First-principles data

According to PBEsol, Pt₄Ge₃Si₃ in No. 6 has an electronic DOS in a window of about ±0.4 eV centered on the Fermi energy of 0.248 states/eV per atom.
At the PET-OMat-S (machine-learned potential) level, TiSiO₄ (titanium orthosilicate) in No. 216 shows a mean atomic volume of 21 A^3/atom.
At the PBEsol level, Sr₂Ga₃Al₅ in No. 3 (under uniaxial strain of -1.2% in the [001] direction) shows a unit-cell edge length a of 6.206 Å, a length of lattice vector b of 6.252 Å, a c of 6.230 Å, a D_calc of 4.057 g cm⁻³, an average nearest-neighbor distance ⟨dNN⟩ of 2.733 Å and a shortest center-to-vertex distance in the Ga coordination polyhedron of 2.509 Å.
According to PBE, a sheet of SnPb3S2Se2 (remark: doubtful) has a CBM depth below vacuum of 3.0 eV.
At the PBE level, Pb2SnTiO6 in Amm2 shows a lowest optical phonon frequency at Γ (imaginary shown as negative) of 32.75 cm⁻¹ and an orientationally averaged electronic relative permittivity εr,∞ of 6.195.
At the WC level, TiMoN2 in P-6m2 (on the lattice of HfMoN2) shows an electronic DOS in a window of about ±0.2 eV centered on the Fermi energy of 0.702 states/eV per atom and an average vF of 2.280 10⁵ m/s.
At the r2SCAN level, Nb₃Cu in No. 221 shows a mean atomic volume of 16 A^3/atom.
At the SevenNet-l3i5 (machine-learned potential) level, hcp cobalt (P3̄m1 before relaxation) shows a structural energy difference ΔE relative to the hcp phase of 0.00 meV/atom.
At the LAK level, HfZr3N4 in C2/m (+0.8% uniaxial strain along [010]) shows an electronic DOS in a window of about ±0.2 eV centered on the Fermi energy of 0.305 states/eV per atom.
At the PBE level, Li₂NbBiO₆ in No. 146 shows a harmonic mean of the directional hole effective masses of 2.198 m_e, an isotropic shear modulus μ (Hill approximation) of 19.83 GPa, a Hill Young's modulus EH of 53.85 GPa, a C11 of 151.9 GPa and a C12 of 78.72 GPa.
At the PET-MAD-S 1.6 (machine-learned potential) level, Sn2Ge2STe3 in Cm shows a mean atomic volume of 29 A^3/atom.
At the mBJ level, InAlAsSb in No. 6 shows a calculated Eg of 0.4 eV.
At the PBE level, CdZnSn₂O₆ in No. 146 shows a formation enthalpy of -1.4 eV atom⁻¹.
At the HSE06@PBE level, HfZrO₄ (HZO) in No. 115 (+4.5% (001) biaxial strain) shows a calculated minimum direct band gap of 5.443 eV.
According to r2SCAN, RbFeCl3 in P63/mmc (+2% biaxial strain in the (0001) plane, other dimensions held) has a magnetization M of 0.8 μB/atom.
According to PBE, WMoAl10 in P312 (-0.5% uniaxial strain along [1-100]) has a unit-cell edge length a of 4.895 Å, a c of 8.892 Å, a D_calc of 4.931 g cm⁻³, an average nearest-neighbor distance ⟨dNN⟩ of 2.753 Å, a shortest center-to-vertex distance in the Mo coordination polyhedron of 2.750 Å and a maximum first-shell bond length around molybdenum of 2.836 Å.